Relaxed structures from a DFT study of the reaction C12H28NSi* + H2 → SiMe2(nOct)(NMe2) + H* at a full inhibitor layer of (dimethylamino)dimethyl(octyl)silane (bound by SiMe2(nOct)(NMe2) → SiC12H28N* + ½ H2; 1.3 per nm²) on bare Cu(111)

They can include metastable forms and reference structures, such as a clean host or a free molecule. Learned potentials proposed many of the starting structures, and made any amorphous part.

A molecule (C12H29NSi), relaxed in r2SCAN+rVV10:
43
C12H29NSi
Si -0.379 -3.26 0.369
C -1.173 -3.596 -1.291
H -1.194 -4.667 -1.506
H -0.604 -3.109 -2.086
C 1.444 -3.673 0.297
H 1.899 -3.2 -0.576
H 1.989 -3.32 1.175
H 1.602 -4.749 0.209
C 1.535 6.824 -1.957
C 0.855 5.866 -0.988
C 1.049 4.403 -1.367
C 0.376 3.434 -0.404
C 0.563 1.971 -0.786
C -0.101 1.004 0.184
C 0.079 -0.462 -0.197
C -0.579 -1.435 0.785
H 1.145 6.699 -2.969
H 2.611 6.641 -1.995
H 1.384 7.865 -1.668
H 1.24 6.028 0.024
H -0.218 6.086 -0.944
H 0.661 4.237 -2.38
H 2.122 4.181 -1.415
H 0.768 3.598 0.607
H -0.696 3.66 -0.353
H 1.635 1.747 -0.845
H 0.164 1.806 -1.794
H 0.301 1.164 1.192
H -1.173 1.229 0.248
H 1.152 -0.678 -0.269
H -0.327 -0.618 -1.203
H -0.173 -1.266 1.791
H -1.651 -1.211 0.859
C -0.502 -4.499 2.841
N -1.128 -4.283 1.552
C -2.574 -4.352 1.64
H -0.802 -3.75 3.591
H -0.777 -5.484 3.238
H 0.584 -4.471 2.752
H -3.026 -4.225 0.656
H -2.997 -3.587 2.311
H -2.886 -5.33 2.025
H -2.196 -3.22 -1.351

A slab (C12Cu108H29NSi), relaxed in r2SCAN+rVV10 with the first 54 atoms held:
151
Lattice="13.0813 0 0 -6.5407 11.3288 0 0 0 30" pbc="T T F"
Cu 2.907 0 6
Cu 7.267 0 6
Cu 11.628 0 6
Cu 0.727 1.259 6
Cu 5.087 1.259 6
Cu 9.448 1.259 6
Cu -1.454 2.518 6
Cu 2.907 2.518 6
Cu 7.267 2.518 6
Cu 0.727 3.776 6
Cu 5.087 3.776 6
Cu 9.448 3.776 6
Cu -1.454 5.035 6
Cu 2.907 5.035 6
Cu 7.267 5.035 6
Cu -3.634 6.294 6
Cu 0.727 6.294 6
Cu 5.087 6.294 6
Cu -1.454 7.552 6
Cu 2.907 7.552 6
Cu 7.267 7.552 6
Cu -3.634 8.811 6
Cu 0.727 8.811 6
Cu 5.087 8.811 6
Cu -5.814 10.07 6
Cu -1.454 10.07 6
Cu 2.907 10.07 6
Cu 1.454 0 8.056
Cu 5.814 0 8.056
Cu 10.174 0 8.056
Cu -0.727 1.259 8.056
Cu 3.634 1.259 8.056
Cu 7.994 1.259 8.056
Cu 1.454 2.518 8.056
Cu 5.814 2.518 8.056
Cu 10.174 2.518 8.056
Cu -0.727 3.776 8.056
Cu 3.634 3.776 8.056
Cu 7.994 3.776 8.056
Cu -2.907 5.035 8.056
Cu 1.454 5.035 8.056
Cu 5.814 5.035 8.056
Cu -0.727 6.294 8.056
Cu 3.634 6.294 8.056
Cu 7.994 6.294 8.056
Cu -2.907 7.552 8.056
Cu 1.454 7.552 8.056
Cu 5.814 7.552 8.056
Cu -5.087 8.811 8.056
Cu -0.727 8.811 8.056
Cu 3.634 8.811 8.056
Cu -2.907 10.07 8.056
Cu 1.454 10.07 8.056
Cu 5.814 10.07 8.056
Cu 6.547 1.219 10.129
Cu 10.898 1.25 10.09
Cu 2.173 1.253 10.086
Cu -0.008 2.509 10.094
Cu 4.353 2.503 10.089
Cu 8.716 2.507 10.087
Cu 2.17 3.769 10.098
Cu 6.525 3.762 10.085
Cu 10.896 3.764 10.098
Cu -0.008 5.025 10.094
Cu 4.351 5.023 10.093
Cu 8.71 5.017 10.091
Cu -2.184 6.282 10.082
Cu 2.175 6.282 10.091
Cu 6.54 6.298 10.117
Cu 4.356 7.543 10.088
Cu 8.716 7.534 10.076
Cu 0.008 7.56 10.111
Cu 2.174 8.808 10.099
Cu 6.532 8.801 10.086
Cu -4.369 10.062 10.08
Cu -0.028 10.059 10.145
Cu 4.338 10.066 10.116
Cu -2.174 11.293 10.137
Cu 2.165 11.317 10.101
Cu 6.544 11.305 10.111
Cu -2.191 8.819 10.157
Cu 2.871 0.021 12.099
Cu 0.71 1.254 12.132
Cu 5.074 1.266 12.11
Cu 9.462 1.278 12.11
Cu 2.893 2.513 12.131
Cu 7.273 2.512 12.099
Cu 11.624 2.509 12.143
Cu 0.719 3.763 12.137
Cu 5.074 3.768 12.125
Cu 9.445 3.764 12.139
Cu -1.455 5.008 12.137
Cu 2.897 5.015 12.141
Cu 7.259 5.017 12.12
Cu 0.723 6.269 12.129
Cu 5.075 6.273 12.131
Cu 9.451 6.251 12.105
Cu -1.461 7.506 12.102
Cu 2.915 7.508 12.114
Cu -3.688 8.774 12.133
Cu 5.052 8.797 12.119
Cu 5.085 11.324 12.131
Cu 7.243 7.531 12.174
Cu 0.735 8.783 12.156
Cu 2.911 10.077 12.17
Cu 7.247 10.061 12.175
Cu 0.732 11.298 12.228
Cu -1.529 10.047 12.351
H 7.979 8.797 13.1
C 1.26 10.233 13.929
H 1.252 9.135 14.114
H 5.526 1.618 14.33
H 2.235 10.547 14.332
H 6.374 3.935 14.499
H 7.489 6.283 14.5
H -2.433 8.006 14.562
N -1.576 9.941 14.572
H 3.624 0.254 14.719
H -0.671 8.016 14.689
H 5.976 8.267 14.657
H 7.993 2.139 14.755
H -3.677 9.988 14.764
C -1.581 8.528 15.01
C -2.809 10.565 15.095
Si -0.075 10.791 15.107
C 6.053 1.282 15.241
H 3.584 7.873 15.214
H 5.241 5.97 15.384
C 7.206 2.249 15.518
C 6.719 3.694 15.519
H 8.719 4.481 15.466
C 7.377 6.155 15.591
C 5.687 8.042 15.694
H 4.075 9.498 15.703
C 7.761 4.718 15.947
C 4.231 8.434 15.897
H 5.313 1.377 16.046
C 5.958 6.567 15.964
H 8.095 6.851 16.043
H -1.666 8.452 16.101
H 5.829 3.772 16.155
H -2.812 10.586 16.195
H 6.337 8.658 16.326
H 7.677 2.012 16.48
H 0.681 9.157 16.849
C 0.373 10.204 16.831
H 3.901 8.224 16.918
H 7.928 4.632 17.028
H 5.762 6.341 17.02
H 1.216 10.795 17.201
H -0.45 10.332 17.54
